First-principles data

Within r2SCAN+U, Na<sub>2</sub>CuNiO<sub>4</sub> [P-1] is found to have a theoretical density of 4.86 g/cc and an E<sub>hull</sub> (compound itself excluded from the hull) of 26 meV atom⁻¹.
Within r2SCAN+U, CrO<sub>2</sub> [Cmcm] is found to have a ΔH<sub>f</sub> of -1.96 eV per atom. In the lab, CrO2 (P42/mnm) shows a formation enthalpy of -590 kJ/mol (298 K).
D022 VNi<sub>3</sub> [I4/mmm] was studied in r2SCAN with the coupling to phonons, where its r2SCAN Sommerfeld coefficient equals 6.07 mJ/(mol K²).
Within r2SCAN+rVV10, Na<sub>3</sub>Ra<sub>2</sub>BaP<sub>3</sub> [P6<sub>3</sub>/mcm] is found to have a ΔH<sub>f</sub> of -0.87 eV per atom.